DFT (LDA) run on BiSbSe₂Te in R3m (remark: doubtful: the gap is so narrow that the bands may be inverted) finished: hole mass (harmonic mean over directions) = 0.119 m_e
DFT (LDA) run on BiSbS₃ in Cm finished: hole mass (harmonic mean over directions) = 0.738 m_e
DFT-PBEsol run on GeHf₂O₆ in C2 finished: volume = 17 Å³ per atom
PBE+D3(BJ) run on YInSSe₂ in R3m, sheet, 2 layers thick finished: mean electron effective mass = 0.47 electron masses
WC run on zinc-blende indium mononitride, (110) slab, 7.1 Å thin film finished: ionization potential = 5.3 eV
DFT-PBEsol run on CoFe in R3̄m, (101̄0) slab, 5.0 Å thin film finished: largest spin moment on one atom = 2.827 μB
WC run on MgZn₂Te₃ in Imm2, Bi atom occupying a Zn lattice site, 1 in every 10 substituted finished: net spin moment of the cell = 1 μB, largest spin moment on one atom = 0.555 μB
DFT (LDA) run on dhcp aluminium in P6₃/mmc, (0001) slab, 4.7 Å thin film (remark: doubtful: it includes the strain energy of another functional's geometry) finished: surface energy = 0.9 J/m² [expt.: Al (fcc, Fm-3m): mean surface energy = 1.1 J/m²]
DFT-PBEsol run on Rb in Im-3m, neutral H interstitial, 32-atom cell finished: largest shift of a host atom = 0.342 Å
DFT-r2SCAN run on Zr₂TaC in P6₃/mmc finished: density of states within about 0.4 eV of the Fermi level = 0.776 states/eV per atom
PET-MAD-S 1.6 (machine-learned potential) run on WSeTe in P3̄m1, neutral Te vacancy, pure-element reservoirs, 24-atom supercell (remark: doubtful: it includes the strain energy of another functional's geometry) finished: formation energy = 2.3 eV
DFT-PBEsol run on 4H-ZnSe in P63mc finished: formation energy = -0.7 eV per atom [expt.: ZnSe (F-43m): formation enthalpy = -163.2 kJ/mol, or -0.8457 eV/atom (298 K)]
rVV10 run on GeSb₂SeTe₃ in R3m, neutral Sb vacancy (next to 6 Te), -1.5% biaxial epitaxial strain on (0001) (ordered-phase indexing), 28-atom simulation cell, elemental phases as reference finished: formation energy = 0.8 eV
GLLB-SC run on cubic cadmium(II) selenide in F4̄3m, (110) slab, 4.3 Å thin film finished: computed smallest direct gap = 3.373 eV [expt.: bulk CdSe (zincblende, F-43m): band gap = 1.7 eV (300 K)]
rVV10 run on omega-phase zirconium, (0001) slab, 5.2 Å thin film finished: work function = 4.0 eV [expt.: Zr (phase not stated): work function = 4.1 eV (polycrystal, Richardson value with fitted prefactor, thermionic emission)]
PBE+D3 run on Ag (metallic silver) in R3̄m, (0001) slab, 21.0 Å thin film finished: work function = 4.4 eV [expt.: Ag (phase not stated): work function = 4.3 eV (in vacuum)]